Calculated properties

When Mg₃Nb₂Se₈ in C2/m is calculated with PBEsol, the formation energy is -0.77 eV per atom.

When Ni8Cd in I4/mmm is calculated with PBEsol, the volume is 11.2 Å³ per atom.

We ran PBEsol on MoCu2B4 in Immm and found that its volume is 8.8 Å³ per atom.

When PbSn4HgSe6 in P2/m (+2% biaxial strain in the (010) plane) is calculated with HSE06, the density of states within about 0.4 eV of the Fermi level is 0.121 states/eV per atom.